DFT results

Calculations on CaZnTeS (space group #156) with DFT (r2SCAN) yield a r2SCAN-BTE phonon thermal conductivity at 300 K, maximised over all directions of 3.17 W/(m·K).
With full matrix elements in PBEsol, on HSE06's bands, we obtain for BaAg₂O₂ (space group #141) a μ_e from full e–ph matrix elements of 14 cm2/V·s and a hole mobility μ_h (full matrix elements) of 7 cm2/V·s.
With HSE06, on the structure from r2SCAN+U, of the electrons alone, at long wavelengths, we obtain for Ba₂GdCu₃O₆ (space group #123) a linear birefringence of 0.182 and a RI of 2.148.
With hybrid DFT (HSE06), we obtain for Cd3V2O8 (space group Cmce) a formation energy from the elements of -1.87 eV atom⁻¹.
Calculations on tin ditelluride (space group #164) with HSE06+D3 yield a volumetric mass density of 7.16 g/cm3 and an energy above the lowest-energy combination of other phases of 53 meV atom⁻¹.
Calculations on Mn₃Co₄Si (space group #139) with r2SCAN+DMFT at 600 K with a fixed double counting yield a sensitivity of the electrical resistivity to a factor-of-ten decrease in the assumed scattering rate of 6 %, a DMFT power factor in the paramagnetic state at 600 K of 0.7 μW/(cm K²) and a paramagnetic-state electron thermal conductivity at 600 K from dynamical mean-field theory of 9.1 W/(m·K).
Calculations on rubidium azide(210) surface (space group #123) with DFT (r2SCAN) yield a surface energy of 0.20 J m-2.
Calculations on Ag₂ZnGeSe₂S₂ (space group #31) with DFT (r2SCAN) yield a mean atomic volume of 23.2 Å³ per atom.